{"compound": "Pd2Au3In2Si3", "space_group": "P2/m", "method": "PET-OMat-S (machine-learned potential)", "E_f [eV atom⁻¹]": -0.15}
{"compound": "HfGe2SiO8", "space_group": "Cmmm", "method": "DFT (PBE)", "remark": "doubtful: it includes the strain energy of another functional's geometry", "E_f [eV atom⁻¹]": -2.25}
{"compound": "α-mercurous molybdate", "method": "MS2", "remark": "doubtful: it includes the strain energy of another functional's geometry", "E_f [eV atom⁻¹]": -1.24}
{"compound": "TaNb2CuAl7", "space_group": "Cm", "method": "DFT (PBE)", "E_f [eV atom⁻¹]": -0.27}
{"compound": "MnFePtNi9", "space_group": "P3m1", "method": "DFT (PBEsol)", "E_f [eV atom⁻¹]": -0.07}
{"compound": "ScAl3N4", "space_group": "Cm", "method": "DFT (PBEsol)", "remark": "doubtful: it includes the strain energy of another functional's geometry", "E_f [eV atom⁻¹]": -1.50}
{"compound": "GeSi11", "space_group": "R3", "method": "r2SCAN meta-GGA", "E_f [eV atom⁻¹]": 0.02}
{"compound": "MgCdZn2Te4", "space_group": "Cm", "method": "DFT (PBEsol)", "E_f [eV atom⁻¹]": -0.48}
{"compound": "ScInN2", "space_group": "Pmmn", "method": "RPBE", "E_f [eV atom⁻¹]": -0.60}
{"compound": "MgAg2Cd", "space_group": "Fm-3m", "method": "r²SCAN+rVV10", "remark": "doubtful: it includes the strain energy of another functional's geometry", "E_f [eV atom⁻¹]": -0.15}
{"compound": "Mg2HgZn2O5", "space_group": "R3m", "method": "PW91", "E_f [eV atom⁻¹]": -1.72}
{"compound": "Pd2Ir2GeSi", "space_group": "P-6m2", "method": "DFT-LDA", "E_f [eV atom⁻¹]": -0.22}
{"compound": "Ir7Ni", "space_group": "C2/m", "method": "PET-OMat-S (machine-learned potential)", "E_f [eV atom⁻¹]": 0.02}
{"compound": "GeSiO4", "space_group": "P-6m2", "method": "r2SCAN meta-GGA", "E_f [eV atom⁻¹]": -2.31}
{"compound": "Cu2ZnPbS4", "space_group": "I-42m", "method": "r2SCAN meta-GGA", "E_f [eV atom⁻¹]": -0.48}
{"compound": "Ca3Ag3As2P", "space_group": "P-62c", "method": "AM05", "remark": "doubtful: it includes the strain energy of another functional's geometry", "E_f [eV atom⁻¹]": -0.82}
{"compound": "LiCuI2", "space_group": "P4/mmm", "method": "SevenNet-l3i5 (machine-learned potential)", "E_f [eV atom⁻¹]": -0.64}
{"compound": "Nd3Mn4Ga4", "space_group": "I-43m", "method": "DFT (PBE)", "E_f [eV atom⁻¹]": -0.26}
{"compound": "MgHg2O3", "space_group": "Cmc21", "method": "PBE+D3(BJ)", "remark": "doubtful: it includes the strain energy of another functional's geometry", "E_f [eV atom⁻¹]": -0.98}
{"compound": "LaHfPt2", "space_group": "Amm2", "method": "PET-OMAD-S (machine-learned potential)", "E_f [eV atom⁻¹]": -0.97}
{"compound": "Ca2TiSnO6", "space_group": "Fm-3m", "method": "DFT (PBE)", "remark": "doubtful: it includes the strain energy of another functional's geometry", "E_f [eV atom⁻¹]": -2.59}
{"compound": "HfGe3O8", "space_group": "Amm2", "method": "DFT (PBEsol)", "E_f [eV atom⁻¹]": -2.04}
{"compound": "lithium gallate", "space_group": "Pna2_1", "method": "DFT (PBEsol)", "E_f [eV atom⁻¹]": -2.10}
{"compound": "MoCoAl4", "space_group": "R-3m", "method": "PET-OMat-S (machine-learned potential)", "remark": "doubtful: it relaxed to a cell whose proportions differ from the given one's by over 8%", "E_f [eV atom⁻¹]": 0.02}